Computed values

ZnWF6 (R-3); r2SCAN+U; CBM effective mass: 24.00 m₀
MnTiGe (P-62m, no. 189); r2SCAN; NN Mn–Ge separation: 2.47 Å; NN Ti–Ge separation: 2.69 Å
Mo5Hf (Cmmm, no. 65); r2SCAN; Hf 5d orbital occupancy per atom: 3.1; occupied Hf 5d band centre relative to EF: -2.08 eV; Mo 4d orbital occupancy per atom: 5.2; occupied Mo 4d band centre relative to EF: -2.43 eV
GaNi3Ti4 (R-3m, no. 166); r2SCAN; mean Bader atomic volume of titanium: 10.7 Å^3; mean Bader atomic volume of nickel: 17.3 Å^3; mean Bader atomic volume of gallium: 17.4 Å^3
Sr2PdSn (Amm2); r2SCAN; average Bader charge of Sr: 1.32 e; average Bader charge of Pd: -1.41 e; average Bader charge of Sn: -1.23 e
ZnSrSbH (P4/nmm, no. 129); r2SCAN; absorptive part of the interband relative permittivity at 3 eV: 23; absorptive part of the interband relative permittivity at 5 eV: 8.8
AuCuY (Cmcm, no. 63); r2SCAN; DOS at EF: 0.44 per eV per atom
La2ZrCu (Cmmm); r2SCAN; mean Bader atomic volume of lanthanum: 32.8 Å^3; mean Bader atomic volume of zirconium: 22.4 Å^3; mean Bader atomic volume of copper: 22.1 Å^3
Y4P2Te (R-3m, no. 166); r2SCAN+rVV10; elastic constant C11: 130 GPa; elastic constant C12: 33.4 GPa; elastic constant C13: 39.6 GPa; elastic constant C33: 123 GPa; elastic constant C44: 35.2 GPa; elastic constant C14: 14.4 GPa
ZnLiFrTe2 (I-4m2, no. 119); HSE06; calculated smallest valence-to-conduction band separation at the same k-point: 2.29 eV; bandgap calculated with spin–orbit coupling (SOC): 1.96 eV; calculated min. direct gap (incl. SOC): 1.96 eV
Pd4Se (Fdd2, no. 43); r2SCAN; calculated density: 10.5 g/cm³ [measured: Pd4Se (P-421c): density = 10.74 g/cm³ (pycnometry)]
Sc3AuAl3Ge2 (P-62m); r2SCAN; NN Al–Ge separation: 2.61 Å; NN Au–Al separation: 2.62 Å; NN Sc–Au separation: 2.81 Å